formula  symmetry  theory  result
YScPt4Si2  Amm2  DFT (r2SCAN)  mean Bader basin volume (Y) 13.3 Å³; mean Bader basin volume (Sc) 10.6 Å³; mean Bader basin volume (Pt) 21.7 Å³; mean Bader basin volume (Si) 11.0 Å³
Na2LaYS4  P2/m  DFT (r2SCAN)  field gradient Vzz (La) 5.37 ×10²¹ V/m²; field gradient's asymmetry (La) 0.47; quadrupole coupling size (La) 26.7 MHz; highest NQR line (La) 5.60 MHz; field gradient Vzz (Y) 2.00 ×10²¹ V/m²; field gradient's asymmetry (Y) 0.13
Na4PdU3N8  C2/m  r2SCAN shifted to the HSE06 gap  refractive index at long wavelengths 2.68; electronic permittivity 7.19; refractive index at 589 nm 3.20; birefringence at long wavelengths 0.830; birefringence at 589 nm 1.340; onset of direct absorption at 1 per μm 2.09 eV
MgHfRhPd  F-43m  DFT (r2SCAN)  interband ε2 (3 eV) 11; interband ε2 (5 eV) 11
RaMn(AsO4)2  C2/m  r2SCAN+U  electrons per atom (filled shells, Mn 3d) 4.7; band centre from the valence band top (filled shells, Mn 3d) -3.99 eV; electrons per atom (filled shells, As 4s) 0.5; band centre from the valence band top (filled shells, As 4s) -8.55 eV; electrons per atom (filled shells, As 4p) 1.2; band centre from the valence band top (filled shells, As 4p) -4.64 eV
La5Ge2C2  Pbam  DFT (r2SCAN)  bulk modulus 58 GPa
Y4Ru2Cu  R-3m  DFT (r2SCAN)  elastic constant (C11) 125 GPa; elastic constant (C12) 64.1 GPa; elastic constant (C13) 69.6 GPa; elastic constant (C33) 112 GPa; elastic constant (C44) 43.4 GPa; elastic constant (C14) 14.3 GPa
SrCaGa4  Imm2  DFT (r2SCAN)  states at the Fermi level 0.17 per eV per atom
ZrNF  R-3m  DFT (r2SCAN)  quadrupole coupling size (N) 0.161 MHz; highest NQR line (N) 0.121 MHz; field gradient Vzz (F) 2.22 ×10²¹ V/m²; field gradient's asymmetry (F) 0.00
YHfTiIr2  I-4m2  DFT (r2SCAN)  reflectance (450 nm) 42 %; reflectance (550 nm) 43 %; reflectance (633 nm) 50 %; reflectance (650 nm) 50 %
ZnCoPu2O8  Cmmm  r2SCAN+U  mean Bader basin volume (Zn) 9.2 Å³; mean Bader basin volume (Co) 9.3 Å³; mean Bader basin volume (Pu) 14.0 Å³; mean Bader basin volume (O) 12.5 Å³
Sc3Ag4Sn4  Immm  DFT (r2SCAN)  formation energy -0.33 eV/atom